DFT (PBEsol) run on TiW2Cu [P4mm] finished: density of states within about 0.2 eV of the Fermi level = 0.933 states/eV per atom, mean Fermi velocity = 2.420 10⁵ m/s
HSE12s run on BaRu2BiP [#107] finished: density of states within about 0.2 eV of the Fermi level = 0.358 states/eV per atom, shear modulus (Hill average) = 34.00 GPa, Young's modulus (Hill average) = 87.90 GPa, elastic constant C11 = 137.9 GPa, elastic constant C12 = 78.15 GPa, elastic constant C13 = 55.45 GPa
DFT (LDA) run on SrSi6 [#123] finished: density of states within about 0.2 eV of the Fermi level = 0.544 states/eV per atom
mBEEF run on Al5N3PAs [R3m] finished: density of states within about 0.2 eV of the Fermi level = 0.085 states/eV per atom
TM run on Hf2Fe2In [#127], constrained to the Ti2Fe2In lattice finished: density of states within about 0.2 eV of the Fermi level = 0.700 states/eV per atom, spin polarisation near the Fermi level = -15.83 %, largest spin moment on one atom = 1.383 μB
optB88-vdW run on Ir7RhNi2 [#156] finished: density of states within about 0.2 eV of the Fermi level = 1.386 states/eV per atom
DFT (PBEsol) run on Pd8Te [#139], uniaxial strain ∥ [110]: +0.75% finished: density of states within about 0.2 eV of the Fermi level = 1.043 states/eV per atom, energy relative to the unstrained cell = 0.104 meV/atom, uniaxial stress, positive in tension = 0.349 GPa
HISS run on Nb2Co3Mo [#166] finished: density of states within about 0.2 eV of the Fermi level = 0.468 states/eV per atom
BEEF-vdW run on Zr4NbCN4 [#160], +2.4% equibiaxial strain in (0001) (remark: doubtful: the k-mesh, or the interpolation on it, may be too coarse) finished: density of states within about 0.2 eV of the Fermi level = 0.348 states/eV per atom
DFT (PBEsol) run on Ru3Pt2Ag [Cm], +1% biaxial strain in the (001) plane, other dimensions held finished: density of states within about 0.2 eV of the Fermi level = 1.172 states/eV per atom, energy relative to the unstrained cell = 5.438 meV/atom, mean in-plane stress, positive in tension = 5.956 GPa
HSE12s run on Ta2GaC [#166] finished: density of states within about 0.2 eV of the Fermi level = 0.416 states/eV per atom, mean Fermi velocity = 5.802 10⁵ m/s
DFT (LDA) run on Au3AgSn3 [Cm], -0.5% biaxial strain in the (100) plane finished: density of states within about 0.2 eV of the Fermi level = 0.378 states/eV per atom
r²SCAN+rVV10 run on Co4NiAl5 [#123] finished: density of states within about 0.2 eV of the Fermi level = 0.517 states/eV per atom
DFT (r2SCAN) run on Si2BGe [#12] (remark: doubtful: a label or description may not fit the structure that was computed) finished: density of states within about 0.2 eV of the Fermi level = 0.406 states/eV per atom
DFT (r2SCAN) run on GdYP2 [#166], +1.2% equibiaxial strain in (0001) finished: density of states within about 0.2 eV of the Fermi level = 0.076 states/eV per atom, spin polarisation near the Fermi level = 31.79 %, largest spin moment on one atom = 6.790 μB
hybrid DFT (HSE06) run on Zr2Ag2Tl3Sn [#69] finished: density of states within about 0.2 eV of the Fermi level = 0.362 states/eV per atom